Calculated properties

We ran r²SCAN on a Ga atom (bonded to 4 O; 3.83 Å from the defect) at an O vacancy with one H 2.2 Å away (charge -1; as H on metal; the missing O was bonded to 2 Ga and 1 Zn; the metals nearest to the vacant site are Ga at 1.6 Å, Ga at 1.7 Å, Zn at 2.4 Å, Ga at 3.0 Å and Ga at 3.1 Å) in amorphous ternary oxide containing gallium and zinc in a mole ratio of 5 to 1 (remark: not checked against measurements; a learned potential made the glass; metals trap two of the electrons; without the cell's charged background, about 0.2 eV higher per unit of positive charge; with the core hole its sign may differ) and found that its initial-state Ga 1s binding-energy shift (relative to its element's mean in the defect-free film) is -0.09 eV and its initial-state Ga 1s binding-energy shift (relative to the same atom without the defect) is -0.26 eV.
We ran r²SCAN on an O atom (bonded to 2 In, 1 Ga and 1 Zn; 3.29 Å from the defect) at an O vacancy (charge 0; the missing O was bonded to 2 In, 1 Ga and 1 Zn; nearest metals Ga at 2.2 Å, Zn at 2.2 Å, In at 2.3 Å, In at 2.6 Å and In at 3.0 Å) in amorphous In-Ga-Zn-O (In:Ga:Zn = 2:1:1) (remark: not checked against measurements; a learned potential made the glass; includes a lasting rearrangement of the glass; with the core hole its sign may differ) and found that its initial-state O 1s binding-energy shift (relative to its element's mean in the defect-free film) is 0.12 eV and its initial-state O 1s binding-energy shift (relative to the same atom without the defect) is 0.24 eV.
When the point defect Pb_Al in Al₂MgO₄ spinel (in the growth that favours it most, with chemical potentials relative to the elements of -1.39 eV for Pb and -6.77 eV for Al) is calculated with r2SCAN with HSE06 band edges (remark: not checked against measurements), the formation energy with Fermi level at valence band top (charge +1) is -0.65 eV, the formation energy with Fermi level at valence band top (charge 0) is 3.32 eV, the formation energy with Fermi level at valence band top (charge -1) is 7.37 eV, the formation energy with Fermi level at valence band top (charge -2) is 14.60 eV and the formation energy with Fermi level in mid gap is 2.94 eV.
We ran RPBE + transition-state theory with r2SCAN vibrations on Si₂W in No. 139 (stoichiometric crystal) (remark: the same calculation in r2SCAN missed its lab check on diffusion in compounds; may not be converged with the cell's size; a lower path may exist) and found that its Arrhenius activation energy at 300 °C of the net-transport (not tracer) diffusivity of Si (in the basal plane) is 2.34 eV, its log10 of the net-transport (not tracer) diffusivity of Si in cm²/s at 100 °C (in the basal plane) is -32.7, its log10 of the net-transport (not tracer) diffusivity of Si in cm²/s at 300 °C (in the basal plane) is -21.7 and its log10 of the net-transport (not tracer) diffusivity of Si in cm²/s at 400 °C (in the basal plane) is -18.6.
We ran LDA on Zn-substituted wurtzite BeO (4.17% cation-site substitution) (stress-free, one quasi-random Be46Zn2O48 cell, lowest unconstrained path found for polarization reversal in 48 formula units) (remark: not checked against measurements) and found that its switching barrier is 60.2 meV per formula unit.
When the reaction Ru(C6H6)(chd)* → Ru(cyclo[CH2CHCHCHCHCH])(C6H6)* + H* on Ru(10-15) (chd: 1,3-cyclohexadiene) is calculated with harmonic transition-state theory on optB88-vdW//rev-vdW-DF2 (remark: the same calculation in rev-vdW-DF2 missed its lab check on barriers; an adsorbate's ring lies on the surface, and has nearly left its metal; DFT didn't follow the whole path), the log10 of the forward rate constant in s⁻¹ (200 °C) is 8.4, the log10 of the forward rate constant in s⁻¹ (300 °C) is 9.1, the log10 of the forward rate constant in s⁻¹ (400 °C) is 9.6 and the log10 of the backward rate constant in s⁻¹ (300 °C, per site at unit coverages) is -10.0.
We ran rev-vdW-DF2 on the band of the Si-O stretch of OH bonded to Si (mixed with the bend of OH bonded to Si; motion of the slab's own bonds; the lower in wavenumber of 2 such; 3 modes per cell) at the reacting site before the step Al-O-H* + HfCl4 → Al-O-HfCl3* + HCl (earlier: AlMe3 monomer binds at O-H and loses Me as CH4, then H2O replaces the grafted group's Me with OH, releasing CH4 (twice)) on α-cristobalite SiO₂(101) surface with 4.9 single silanol groups per nm² (1.6 nm² cell) (remark: not checked against measurements) and found that its infrared intensity (per cell, field normal to the surface) is 330 km/mol.
We ran r²SCAN on a Zn atom (bonded to 4 O; 2.51 Å from the defect) at interstitial H (charge -1; as a hydroxyl; nearest metals Zn at 2.5 Å, Zn at 2.6 Å, Zn at 2.7 Å, Zn at 2.7 Å and In at 2.9 Å) in amorphous In-Zn oxide (In:Zn = 1:3) (remark: not checked against measurements; a learned potential made the glass; it may ionize in a larger cell; metals trap two of the electrons, and in HSE06 such forms are almost never as stable as charge +1; includes a lasting rearrangement of the glass; without the cell's charged background, about 0.2 eV higher per unit of positive charge; with the core hole its sign may differ) and found that its initial-state Zn 1s binding-energy shift (relative to its element's mean in the defect-free film) is 0.31 eV and its initial-state Zn 1s binding-energy shift (relative to the same atom without the defect) is 0.51 eV.
We ran r2SCAN+rVV10 on one Ar atom in amorphous As2Se3 (at one cell's lowest site, centred 2.83 Å from the nearest atom of the undisturbed glass, closest contact Ar to Se 3.26 Å, at rest) (remark: a learned potential made the glass) and found that its harmonic wavenumber of the guest with the glass held still (highest mode) is 120 cm-1, its harmonic wavenumber of the guest with the glass held still (2nd highest mode) is 80 cm-1 and its harmonic wavenumber of the guest with the glass held still (3rd highest mode) is 40 cm-1.
We ran r2SCAN on HSE06 geometries on Mn on Sn's site in rutile SnO2 in P42/mnm (charge +1, spin 2, about C2v symmetry, nucleus: O with 1 Mn at 1.92 Å and 2 Sn at 2.09 to 2.11 Å, 1.92 Å from the atom with the most spin, mean of 4 alike) and found that its quadrupole coupling eQVzz/h of ¹⁷O is 5.49 MHz and its net spin on the atom (in its Voronoi cell) is 0.077 electrons.
We ran binary-encounter-Bethe (BEB) theory on G0W0 levels//ωB97X-D3(BJ) on gaseous SnH2(OH2) (name: aquadihydridotin) (remark: not checked against measurements) and found that its electron energy at the peak of the ionization cross section is 56 eV.
We ran r2SCAN+rVV10//rev-vdW-DF2 on the reaction Al(C2H5)3* → Al(C2H5)2* + C2H5* on Al-terminated γ-TiAl(110) precovered with 2.9 CH3CH(CH3)O per nm² (1.37 nm² cell) (remark: the same calculation in rev-vdW-DF2 missed its lab check on clean surfaces' barriers; it may split as it lands; the saddle has no imaginary mode on a rigid slab; the slab's lower magnetic state isn't used) and found that its activation barrier from the adsorbed reactant is 0.07 eV.
When aqueous Si-N bond cleavage of Si(NH₂)₂-NH in the Si(NH₂)₂NH(SiH₂NH) ring (silicon nitride cluster model) by HF with H₃O⁺ (3 further explicit waters, etchant at 1 mol/L, its parts already together, associative path) is calculated with r2SCAN-D4/SMD//B3LYP-D4 (remark: this method missed its lab check; ωB97M-V's Si-N barriers are far below those from measured etch rates), the Gibbs energy barrier at 25 °C (largest rise from the reactants or any minimum reached first, even off the path) is 14.5 kJ/mol and the log10 of the Eyring rate per bond in s⁻¹ (25 °C, 1 mol/L of preassociated etchant) is 10.3.
We ran ωB97X-D3(BJ) on gaseous Co(SiCl3)(CO)3 and found that its dipole moment is 1.16 D.
We ran PBEsol ΔSCF on r2SCAN+rVV10 geometries on a C atom (in CH3; bonded to 3 H, and to Si of the surface) of reacted CH2 (turned into CH3 (with H from the slab, on Si)) on Si(111) with a full monolayer of H, one bound to each top Si atom (coverage 0.87 per nm²) (remark: other products may be lower) and found that its core-level C 1s binding energy (from the vacuum level of the adsorbate-free surface, calibrated to one measured line) is 288.76 eV.
We ran r2SCAN with semicore states on an O atom (bonded to 4 In at 2.12 to 2.27 Å) in amorphous ternary oxide containing indium and gallium in a mole ratio of 2 to 1 (defect-free, quenched sample 8) (remark: such values missed their lab check; a learned potential made the glass) and found that its quadrupole coupling C_Q of ¹⁷O is 3.73 MHz.
We ran LAK on r2SCAN geometries on an O atom (bonded to 4 Zn; 3.88 Å from the defect) at an O vacancy (charge +2; the missing O was bonded to 1 Ga and 3 Zn; nearest metals Zn at 2.2 Å, Ga at 2.3 Å, Zn at 2.5 Å, Zn at 2.6 Å and Ga at 3.1 Å) in amorphous In-Ga-Zn-O (In:Ga:Zn = 1:3:6) (remark: such values missed their lab check; a learned potential made the glass; includes a lasting rearrangement of the glass) and found that its quadrupole coupling C_Q of ¹⁷O is 2.30 MHz.
We ran LAK on r2SCAN geometries on an In atom (bonded to 6 O; 3.84 Å from the defect) at interstitial H (charge +1; as a hydroxyl; nearest metals Zn at 2.3 Å, In at 2.6 Å, In at 2.7 Å, In at 2.7 Å and In at 2.8 Å) in amorphous ternary oxide containing indium and zinc in a mole ratio of 2 to 1 (remark: such values missed their lab check, which had only other elements; a learned potential made the glass; the structure isn't a minimum in HSE06) and found that its quadrupole coupling C_Q of ¹¹⁵In is -175 MHz.
We ran RPBE//r2SCAN+rVV10 on the etch step (*N)2(*NH)Si(OH) + H2O(g) → (*N)(*NH)Si(OH)2 + *NH (H2O breaking the Si-N back bond (to *N)) on a-Si₃N₄ surface model with 4.3 NH₂ sites and 4.3 NH sites per nm² (at the Si that starts bonded to O at 1.64, N at 1.71, N at 1.79 and N at 1.86 Å, whose 1.86 Å bond breaks, 1.16 nm² cell) (remark: not checked against measurements; its edge-sharing tetrahedra may be unusually reactive; one patch of a glass that a learned potential made; one site of one small amorphous model; the surface is metastable, as it has a lower form) and found that its reaction energy (from the separated reactants to the product) is -1.32 eV.
We ran HSE06 on the Hᵢ–Al_La pair in hexagonal La₂O₃ in No. 164 (charge 0, spin 1/2, about C1 symmetry, nucleus: Al with 4 O at 1.79 to 1.80 Å, part of the defect, 4.08 Å from the atom with the most spin) (remark: this charge is never the stable one; the cell is far too small for this state; the isotropic part lacks core polarization) and found that its principal ²⁷Al hyperfine value (smallest in size) is 11.9 MHz, its principal ²⁷Al hyperfine value (middle in size) is 12.2 MHz and its principal ²⁷Al hyperfine value (largest in size) is 12.8 MHz.
We ran HSE06 ΔSCF on r2SCAN+rVV10 geometries on a C atom (bonded to 3 H and N; one of 2 alike) of intact adsorbed HNMe2 on bare (101) surface of anatase TiO₂ (coverage 0.86 per nm²) and found that its core-level C 1s binding energy (from the vacuum level of the adsorbate-free surface, calibrated to one measured line) is 291.43 eV.
We ran rev-vdW-DF2 on the reaction Al(CH3)* + H* → Al* + CH4* on Al-terminated D023-ZrAl3(110) (remark: this method missed its lab check) and found that its activation barrier from the separately adsorbed reactants is 1.88 eV.
We ran r²SCAN on the Oᵢ–Sn_In pair in cubic In₂O₃ (charge +1, C1 symmetry, atom: the defect's O, with 1 O, 1 Sn and 1 In as neighbours) and found that its single-atom (Einstein) wavenumber (stiffest axis, with all other atoms held) is 718 cm-1, its single-atom (Einstein) wavenumber (middle axis, with all other atoms held) is 528 cm-1 and its single-atom (Einstein) wavenumber (softest axis, with all other atoms held) is 208 cm-1.
We ran r²SCAN on a Ga atom (bonded to 4 O; 2.45 Å from the defect) at interstitial H (charge +1; as a hydroxyl; nearest metals Ga at 2.2 Å, Ga at 2.4 Å, Zn at 2.5 Å, Zn at 2.7 Å and Zn at 2.9 Å) in amorphous ternary oxide containing gallium and zinc in a mole ratio of 1 to 2 (remark: such values missed their lab check; a learned potential made the glass) and found that its quadrupole coupling C_Q of ⁷¹Ga is 18.3 MHz and its field-gradient asymmetry η is 0.57.